## Ca2PdIn (P4/mmm)
DFT (r2SCAN) results
density of states within about 0.2 eV of the Fermi level: 0.447 states/eV per atom
mean Fermi velocity: 7.097 10⁵ m/s

## Ta₄C₂N(112̄0) surface (#166), film thickness 7.8 Å
DFT (r2SCAN) results
density of states within about 0.2 eV of the Fermi level: 0.541 states/eV per atom